Computed values

Calculations on the amorphous SiO2/largely crystalline HfO2 stack with an B–Ti oxide layer, 75% B and 25% Ti with r²SCAN (remark: a learned potential made the glass) yield a threshold-voltage change (ΔVTH) of -0.088 V, a thickness gain of 2.244 angstrom and an energy per cation relative to the crystalline oxide of 0.106 eV.